First-principles data

formula	space group	system	theory	remark	result
Ti₂VSi₃	Amm2, #38	+1.6% biaxial strain in the (100) plane	DFT-HSE06	-	calculated bandgap energy 0.00 eV
In₂NBi	P4/nmm, #129	-	DFT-PBEsol	-	enthalpy of formation 0.28 eV per atom
TaAsO₅	P4/nmm, #129	-	DFT-r2SCAN	-	electron effective mass m* 0.89 m₀
Ca₃NSb	P6₃/mmc, #194	-	r2SCAN+D4+SOC	-	directional harmonic mean hole mass ⟨1/m_h*⟩⁻¹ 0.211 m₀
NaLa2TaO6	P21/c	-	M06	-	calculated bandgap energy 6.57 eV
PtCd₂	Fm3̄m, #225	-	DFT-r2SCAN	-	minimum optical phonon frequency ω_min at the Γ point (imaginary modes negative) 121.1 1/cm
HfAu₄Zn	P1̄, #2	-	DFT-r2SCAN	-	length of lattice vector a 3.531 Å; unit cell dimension b 4.998 Å; c lattice constant 6.727 Å; calculated density 16.35 g/cc; mean nearest-neighbour (NN) spacing 2.778 Å; mean nearest-neighbour (NN) distance of hafnium for a coordination number of 10 2.874 Å
ordered HgTe₀.₂₅S₀.₇₅	P4̄3m, #215	-	DFT-PBEsol	-	enthalpy of formation -0.14 eV per atom
Hf₂TiCN	R3m, #160	-	DFT-HSE06	doubtful: it includes the strain energy of another functional's geometry	enthalpy of formation -1.19 eV per atom
K₂V₂Br₅Cl	Amm2, #38	on the lattice of Rb2V2Br5Cl	DFT-HSE06	without LO-TO splitting	ω_max(Γ) 289 1/cm
ZrNi2P2	I4/mmm	-	MACE-MPA-0 (machine-learned potential)	-	enthalpy of formation -0.86 eV per atom
Mo₆CoCu	Pm3̄, #200	-	DFT-PBEsol	-	enthalpy of formation 0.09 eV per atom
MgHfIr₂	Fm3̄m, #225	-	DFT-PBEsol	-	electronic density of states near the Fermi level (within about 0.2 eV) 0.095 states/eV per atom
TiNbFe	Imma, #74	-	PET-OMat-S (machine-learned potential)	-	incompressibility 167 GPa
MgYIr₂Ga₂	P3̄m1, #164	+1% biaxial strain in the (0001) plane	MACE-MPA-0 (machine-learned potential)	-	average volume per atom 18.1 Å³/atom
Y₆Zn₂AlIn₃	I4mm, #107	-	DFT-PBEsol	-	average volume per atom 23.8 Å³/atom
ZnGa2SiAs4	I-42m	-	MACE-MPA-0 (machine-learned potential)	-	average volume per atom 23.0 Å³/atom
Ag₂ZnSnS₄	Pc, #7	+0.75% biaxial strain in the (001) plane	DFT-r2SCAN	-	average volume per atom 23.2 Å³/atom
BaIrZnIn	R3m, #160	-	DFT-r2SCAN	-	ρ_ab (phonon-limited, 300 K) 42.66 μΩ·cm; ρ_c (phonon-limited, 300 K) 128.7 μΩ·cm; electron-phonon coupling strength λ 0.582; average distance an electron travels between collisions at 300 K 4.239 nm
CuNiGe₃O₈	Cm, #8	-	BEEF-vdW	-	average volume per atom 10.8 Å³/atom
PbSiO4	P-421m	on the lattice of SnSiO4	GW (G0W0@HSE06)	-	calculated lowest direct bandgap 2.917 eV
CsMg₂GaSe₄	I4̄2m, #121	-	TM	-	enthalpy of formation -0.99 eV per atom
CaAl2Si2-type BaCd₂As₂	P3̄m1, #164	at 2 GPa	DFT (LDA)	-	average volume per atom 25.1 Å³/atom
Sr₂Ca₂Bi₂S	I4/mmm, #139	-1.5% uniaxial strain along [001]	DFT-HSE06	-	minimum optical phonon frequency ω_min at the Γ point (imaginary modes negative) 46.36 1/cm